Simulation summary

With rev-vdW-DF2, we obtain for H (#65) ([010]–[100] shear strain: +1.5%) a ΔE vs. the undeformed cell of 0.028 meV/atom and a shear stress of 0.022 GPa.
Calculations on ordered Sn0.5Ge0.5Se (#166) with DFT (PBEsol) yield a cell volume per atom of 24 Å³/atom.
Calculations on SSeV (#164) (in the unit cell of TiSSe) with PBE+D3(BJ) yield a net magnetization of 0.3 μB/atom.
Calculations on BiO3Sc (#221) with MACE-MPA-0 (machine-learned potential) yield a formation energy from the elements of -2.2 eV atom⁻¹.